First-principles data

crystal	space group	theory	remark	formation energy per atom [eV/atom]
hexagonal Ti6RuTe2	P-62m, no. 189	mBEEF	-	-0.5
tetragonal AcAgOS	P4/nmm, no. 129	vdW-DF-cx	-	-2.1
orthorhombic CsRb4I5	Immm, no. 71	r2SCAN	-	-1.9
monoclinic In2ICl	C2/m, no. 12	r2SCAN	doubtful: it relaxed to a cell whose proportions differ from the given one's by over 8%	-0.8
PdNiP	P-62m	r2SCAN+rVV10	-	-0.5
trigonal ZrNiAgAl	P-3m1, no. 164	PET-OMat-S (machine-learned potential)	-	-0.4
trigonal TlCdRhI6	P312, no. 149	r2SCAN	-	-0.7
rhombohedral Rb4MgP2	R-3m, no. 166	PET-MAD-S 1.6 (machine-learned potential)	-	-0.4
monoclinic K2Cd2OSe2	C2/m, no. 12	PBEsol	-	-1.0
Cs2AlF5	P4/mmm	r2SCAN	-	-3.5
MgTiCu2	P4/mmm	SCAN	doubtful: it includes the strain energy of another functional's geometry	-0.2
rhombohedral In2Ga2AlN5	R3m, no. 160	PET-MAD-S 1.6 (machine-learned potential)	-	-0.5
rhombohedral Si3Ge11	R3m, no. 160	PET-OMAD-S (machine-learned potential)	-	0.0
Ir3WO8	Immm	r2SCAN+D3(BJ)-ATM	-	-1.3
tetragonal CoNiHg2	P4/mmm, no. 123	PBEsol	not the ground state; doubtful: it relaxed to a cell whose proportions differ from the given one's by over 8%	0.3
BaSrIn4O8	P-31m	MACE-MPA-0 (machine-learned potential)	-	-1.9